{"formula": "trigonal InAuS2", "sg": "P3m1, trigonal", "xc": "MACE-MPA-0 (machine-learned potential)", "remark": "without LO-TO splitting", "highest zone-center phonon [cm⁻¹]": 271}
{"formula": "Zr4AgCu", "sg": "C2/m", "case": "+2.25% uniaxial strain along [010]", "xc": "PBEsol", "volume [Å³ per atom]": 19.8}